We ran PBEsol on trigonal ordered RbAu3PI0.5Br0.5 [P3m1] (superlattice with a 1 + 1 repeat) (remark: doubtful) and found that its average bond length from I to its 3 closest atoms is 2.817 Å.